Calculated properties

r2SCAN predicts that In1 Mn1 S3 Sc1 (space group Cmcm) has a mean Mn spin magnetic moment including the spin polarization it induces of 4.86 μB.

r2SCAN gives Ca1 Mn1 O1 S1 (space group Cmc2₁) a mean Mn spin magnetic moment including the spin polarization it induces of 5 μB.

r2SCAN gives Cl8 Cr3 Li1 (space group R-3m) a mean Cr spin magnetic moment including the spin polarization it induces of 3.66 μB.

r2SCAN+rVV10 gives Cr2Se3 (space group R-3m) a mean Cr spin magnetic moment including the spin polarization it induces of 3 μB.

r2SCAN predicts that O7 Rh1 Sr3 Ti1 (space group I4mm) has a mean Rh spin magnetic moment including the spin polarization it induces of 1.08 μB.

r2SCAN gives Cr2 N6 Sr5 (space group C2/c) a mean Cr spin magnetic moment including the spin polarization it induces of 1.13 μB.

r2SCAN+U predicts that α-quartz-type ferric phosphate (space group P3₁21) has a mean Fe spin magnetic moment including the spin polarization it induces of 5 μB.

r2SCAN+rVV10 gives C₁₆H₂₀Br₆N₆O₂Re (space group P-1) a mean Re spin magnetic moment including the spin polarization it induces of 3 μB.

r2SCAN+U+rVV10 predicts that Cl3 Cu1 I1 Rb2 (space group Aea2) has a mean Cu spin magnetic moment including the spin polarization it induces of 1 μB.

r2SCAN+U+rVV10 gives Cl12 Mn1 V5 (space group C2/m) a mean Mn spin magnetic moment including the spin polarization it induces of 5 μB.

r2SCAN predicts that Cr1 Ge1 Zr1 (space group Pnma) has a mean Cr spin magnetic moment including the spin polarization it induces of 2.8 μB.

r2SCAN+U+rVV10 gives Br6 Cl2 Na6 V1 (space group Fm-3m) a mean V spin magnetic moment including the spin polarization it induces of 3 μB.

r2SCAN+U predicts that Cu2 F8 Ni1 (space group P2₁/c) has a mean Ni spin magnetic moment including the spin polarization it induces of 2 μB.

r2SCAN+U+rVV10 gives CoCl₂·2H₂O (space group C2/m) a mean Co spin magnetic moment including the spin polarization it induces of 3 μB.

r2SCAN gives ScRuSbO6 (space group P42nm) a mean Ru spin magnetic moment including the spin polarization it induces of 2 μB.

r2SCAN+rVV10 gives C14H10Cl4Fe2N8 (space group P21/c) a mean Fe spin magnetic moment including the spin polarization it induces of 4 μB.

r2SCAN predicts that CaAgPdF6 (space group C2/c) (remark: Some of its fitted couplings may be false, so none of these values can be relied on) has a mean Pd spin magnetic moment including the spin polarization it induces of 1 μB.

r2SCAN+U gives Cl6 Li2 Mn1 (space group P2₁/c) a mean Mn spin magnetic moment including the spin polarization it induces of 3 μB.

r2SCAN predicts that Fe1 Mn1 Nb1 Sn1 (space group F-43m) (remark: With all its spins parallel, the crystal lies 14 meV per spin above this order in r2SCAN, which is far less than in the model. So its spins don't follow the model, and none of these values can be relied on) has a mean Mn spin magnetic moment including the spin polarization it induces of 2.16 μB and a mean Fe spin magnetic moment including the spin polarization it induces of 1.85 μB.

r2SCAN predicts that Ta2CoAs (space group P21/m) has a mean Co spin magnetic moment including the spin polarization it induces of 0.72 μB.

r2SCAN gives Ba3 Fe1 O7 Sb1 (space group I4mm) a mean Fe spin magnetic moment including the spin polarization it induces of 4.75 μB.

r2SCAN predicts that Zn2MnO3 (space group Cc) has a mean Mn spin magnetic moment including the spin polarization it induces of 4.92 μB.

r2SCAN predicts that Cu1 Ni2 Se4 (space group Fd-3m) has a mean Ni spin magnetic moment including the spin polarization it induces of 0.58 μB.

r2SCAN+rVV10 gives C₄H₇CuNO₅ (space group P2₁/c) a mean Cu spin magnetic moment including the spin polarization it induces of 1 μB.

r2SCAN predicts that Ag3 Ca1 O12 Rh4 (space group Im-3) has a mean Rh spin magnetic moment including the spin polarization it induces of 0.22 μB.

r2SCAN gives Ca2ZnFeO6 (space group R-3) a mean Fe spin magnetic moment including the spin polarization it induces of 3.98 μB.

r2SCAN+U+rVV10 predicts that Cl6 Cr1 In1 (space group C2) has a mean Cr spin magnetic moment including the spin polarization it induces of 3 μB.

r2SCAN+rVV10 gives Br3 Cl1 Tc1 (space group Cc) a mean Tc spin magnetic moment including the spin polarization it induces of 3 μB.

r2SCAN gives F2 Fe2 O1 S2 Sr2 (space group I4/mmm) a mean Fe spin magnetic moment including the spin polarization it induces of 4 μB.

r2SCAN predicts that Cr1 O6 Se1 Sr1 (space group C2) has a mean Cr spin magnetic moment including the spin polarization it induces of 2 μB.

r2SCAN gives Ba1 Gd1 O3 (space group R-3c) a mean Gd spin magnetic moment including the spin polarization it induces of 5.99 μB.

r2SCAN predicts that Ir1 Ni2 Rh3 (space group P4/mmm) has a mean Ni spin magnetic moment including the spin polarization it induces of 0.92 μB.